| Formula | Case | Functional | Remark | Tilt of the tails from the surface normal [degrees] |
|---|---|---|---|---|
| pristine anatase TiO2(101) | ordered monolayer of the thiol C7H8S (R-SH → RS* + H*, R = benzyl, H* on a surface anion), 2.58 molecules/nm², 1 per cell | rev-vdW-DF2 | this kind of calculation missed its lab check; such tilts were far too large; protons moved, so the layer isn't quite the equation's product | 71 |
| bare AlN(10-10) | ordered monolayer of the sulfonic acid C10H5F17O3S (R-SO3H → RSO3* + H*, R = 1H,1H,2H,2H-perfluorodecyl, H* on a surface anion), 2.16 molecules per nm², 1 per cell | rev-vdW-DF2 | this kind of calculation missed its lab check; such tilts were far too large | 54 |
| (0001) face of bare titanium | ordered monolayer of the phosphonic acid C4H11O3P (R-PO(OH)2 → RPO3H* + ½ H2, R = butyl), 4.49 molecules/nm², 1 per cell | rev-vdW-DF2 | this kind of calculation missed its lab check; r2SCAN+rVV10's magnetism here may be an artefact; such tilts were far too large; without spin, though the layer may be magnetic | 23 |
| pristine NiAl(110) | ordered monolayer of the sulfonic acid C8H18O3S (R-SO3H → RSO3* + ½ H2, R = octyl), 4.33 molecules/nm², 1 per cell | rev-vdW-DF2 | this kind of calculation missed its lab check; such tilts were far too large | 36 |
| (0001) face of bare rhenium | ordered monolayer of the amine C12H27N (R-NH2 → RNH2*, R = dodecyl), 3.81 molecules/nm², 1 per cell | rev-vdW-DF2 | this kind of calculation missed its lab check; such tilts were far too large | 49 |
| pristine GaN(10-10) | ordered monolayer of the carboxylic acid C5H10O2 (R-COOH → RCOO* + H*, R = butyl, H* on a surface anion), 3.04 molecules/nm², 1 per cell | rev-vdW-DF2 | this kind of calculation missed its lab check; such tilts were far too large | 88 |
| bare Ag(111) | ordered monolayer of the phosphonic acid C11H26NO3P (R-PO(OH)2 → RPO3H* + ½ H2, R = 11-aminoundecyl), 4.63 molecules per nm², 1 per cell | rev-vdW-DF2 | this kind of calculation missed its lab check; such tilts were far too large | 38 |